First-principles data

compound; symmetry; system; functional; remark; result
TaMo2CrN2 (tantalum molybdenum chromium nitride); P4mm; -; r2SCAN meta-GGA; -; "density of states N(E) averaged over approximately EF ± 0.4 eV 0.376 states/eV per atom; spin polarization near EF 17.57 %; maximum site-projected spin moment 2.413 μ_B"
CaMo6S8 (calcium molybdenum sulfide); R-3; Se atom occupying a S lattice site (Se_S) (next to 1 Ca and 3 Mo), 1 out of 16; GFN1-xTB (tight binding); -; density of states N(E) averaged over approximately EF ± 0.4 eV 0.694 states/eV per atom
Hf2Zr2Ti3N7; R3m; -; HSE06 hybrid DFT; -; density of states N(E) averaged over approximately EF ± 0.4 eV 0.303 states/eV per atom
Hf5Si4 (hafnium silicide); P63/mcm; -; HSE06 hybrid DFT; -; density of states N(E) averaged over approximately EF ± 0.4 eV 0.332 states/eV per atom
GaCr2C MAX phase; -; W atom occupying a Cr lattice site (W_Cr), 1 out of 16; r2SCAN meta-GGA; -; density of states N(E) averaged over approximately EF ± 0.4 eV 0.784 states/eV per atom
intermetallic RhIn6; P4/mmm; neutral vacancy on the In sublattice (V_In) (site 1 of 3), 28-site supercell; r2SCAN meta-GGA; -; density of states N(E) averaged over approximately EF ± 0.4 eV 0.449 states/eV per atom
Sr3MgAl8; R3m; neutral Sr-on-Mg antisite, 48-atom cell; DFT (PBEsol); -; density of states N(E) averaged over approximately EF ± 0.4 eV 0.537 states/eV per atom
Pt4S4Se3Te; Pm; Bi atom occupying a S lattice site (Bi_S) (site 3 of 4), 1 out of 8; HSE06+D3(BJ); -; density of states N(E) averaged over approximately EF ± 0.4 eV 0.161 states/eV per atom
TaNb6Co6; R-3m; -; HSE06 hybrid DFT; -; density of states N(E) averaged over approximately EF ± 0.4 eV 0.711 states/eV per atom
BaCa2Ag3O6 (barium calcium silver oxide); C2/m; -; r2SCAN meta-GGA; -; density of states N(E) averaged over approximately EF ± 0.4 eV 0.154 states/eV per atom
MnCo2Al; Fm-3m; Sb substituting for Mn, 1 in 8; r2SCAN meta-GGA; -; "density of states N(E) averaged over approximately EF ± 0.4 eV 0.640 states/eV per atom; spin polarization near EF 26.37 %; total magnetic moment per cell 31.05 μ_B; maximum site-projected spin moment 3.045 μ_B"
Ni3GeSi2; P21/m; -; DFT (PBEsol); -; density of states N(E) averaged over approximately EF ± 0.4 eV 0.322 states/eV per atom
TiNbZn4; F-43m; -; HSE06 hybrid DFT; -; density of states N(E) averaged over approximately EF ± 0.4 eV 0.761 states/eV per atom
intermetallic Rh2Pt; Pnma; -; vdW-DF3-opt1; -; density of states N(E) averaged over approximately EF ± 0.4 eV 1.559 states/eV per atom
intermetallic Au7Zn; Fm-3m; Al atom occupying a Zn lattice site (Al_Zn), 1 out of 4; DFT-LDA; -; density of states N(E) averaged over approximately EF ± 0.4 eV 0.310 states/eV per atom
intermetallic RhAu2Zn3; P4/mmm; -; TASK; -; density of states N(E) averaged over approximately EF ± 0.4 eV 0.244 states/eV per atom
YSc2RhAl3Si2; Amm2; neutral Si vacancy, 36-atom cell; r2SCAN+D3(BJ)+SOC; -; density of states N(E) averaged over approximately EF ± 0.4 eV 0.363 states/eV per atom
Pd3C (palladium carbide); P6322; -; WC; -; density of states N(E) averaged over approximately EF ± 0.4 eV 0.441 states/eV per atom
intermetallic AuCu5Sn4; P1; neutral interstitial H (H_i), 30-site supercell; DFT (PBEsol); -; density of states N(E) averaged over approximately EF ± 0.4 eV 0.305 states/eV per atom
MoPd6Al; P4/mmm; Pb substituting for Al, 1 in 4; r2SCAN meta-GGA; -; "density of states N(E) averaged over approximately EF ± 0.4 eV 0.543 states/eV per atom; spin polarization near EF 37.81 %; total magnetic moment per cell 4.994 μ_B; maximum site-projected spin moment 1.116 μ_B"
InSnSe3; P-1; neutral Se-on-In antisite, 30-atom cell; HISS; -; density of states N(E) averaged over approximately EF ± 0.4 eV 0.158 states/eV per atom
Ni3Pd3GeSi2; P31m; -; DFT (PBEsol); -; density of states N(E) averaged over approximately EF ± 0.4 eV 0.283 states/eV per atom
LiVO2 (lithium vanadium oxide); I41/amd; neutral native Li interstitial (Li_i), 32-site supercell; r2SCAN+D3(BJ); -; "density of states N(E) averaged over approximately EF ± 0.4 eV 0.377 states/eV per atom; total magnetic moment per cell 0.001 μ_B; maximum site-projected spin moment 1.652 μ_B"
MgTi2C (magnesium titanium carbide); R-3m; neutral vacancy on the Mg sublattice (V_Mg), 28-site supercell; DFT (PBEsol); doubtful: the average over energy may be far from the value at the Fermi level itself, and can even change the other way; density of states N(E) averaged over approximately EF ± 0.4 eV 0.582 states/eV per atom